B4 MgO, neutral interstitial H, periodic cell with 36 atoms by DFT (PBE) => theoretical widest gap near the Fermi level 3.361 eV, theoretical gap between filled and empty levels 0.000 eV [experimental value: undoped MgO (rock-salt, Fm-3m): band gap = 7.8 eV (approximate)]